Simulation summary

RPBE on rescaled r²SCAN geometries gives a free-standing 1.07 nm thick (100) film of Cu [Fm-3m] (6 atomic layers, with 7.8 N atoms/nm² adsorbed in an ordered layer on the top face, 300 K, current along [001]) (remark: not checked against measurements) a ballistic-limit G/W of 8.87 G₀/nm, a Sharvin conductance per unit cross section G$_{Sh}$/A of 0.624 ×10¹⁵ S/m², a ballistic conductance per unit area relative to bulk of 0.594, a conductivity normalised by its bulk value at the same constant τ of 0.457 and a G$_{bal}$/G$_{bal}$,clean along the same crystal direction of 0.635.

r²SCAN predicts that a free-standing 0.86 nm thick (010) film of PdSi [Pnma] (5 atomic layers, 300 K, current along [001]) (remark: not checked against measurements) has a ballistic conductance per unit width at E − E$_F$ = -0.2 eV of 3.81 G₀/nm, a ballistic conductance per unit width at E − E$_F$ = -0.1 eV of 3.98 G₀/nm, a ballistic conductance per unit width at E − E$_F$ = +0.1 eV of 4.08 G₀/nm and a ballistic conductance per unit width at E − E$_F$ = +0.2 eV of 3.82 G₀/nm.

RPBE on rescaled r²SCAN geometries predicts that a freestanding (100) thin film (t = 0.8 nm) of Al$_2$Au [No. 225] (thickness 5 atomic layers, two Al-terminated surfaces, T = 300 K, I ∥ [011]) (remark: not checked against measurements) has a ballistic-limit G/W of 10.1 G₀/nm, a Sharvin conductance per unit cross section G$_{Sh}$/A of 0.964 ×10¹⁵ S/m², a ballistic conductance per unit area relative to bulk of 1.38 and a conductivity normalised by its bulk value at the same constant τ of 1.00.

PBEsol + non-self-consistent spin-orbit coupling on rescaled r²SCAN geometries predicts that a free-standing 0.74 nm thick (111) film of Mo3Si [Pm-3n] (11 atomic layers, both faces Si-terminated, 300 K, current along [10-1]) (remark: not checked against measurements) has a ballistic-limit G/W of 3.07 G₀/nm, a Sharvin conductance per unit cross section G$_{Sh}$/A of 0.323 ×10¹⁵ S/m², a ballistic conductance per unit area relative to bulk of 0.424 and a conductivity normalised by its bulk value at the same constant τ of 0.104.